Calculated properties

CeTh6HfO16 (C2), non-spin-polarized by DFT (r2SCAN) → formation energy per atom -4.0 eV/atom
ordered In1.5Al0.5S3 (R3) by DFT (r2SCAN) → net magnetization 0.0 μB/atom